N dangling bond (back-bonded to two Si) near the SiO$_2$/Si$_3$N$_4$ interface, d$_{int}$ = 2.9 Å (in a-Si$_3$N$_4$, from interface #2) by TASK (remark: one site in one model; shallow levels aren't counted) -> stable charge state at the VBM of amorphous Si$_3$N$_4$ 0.00 e, stable charge state with the Fermi level at the conduction band minimum of a-Si$_3$N$_4$ -1 e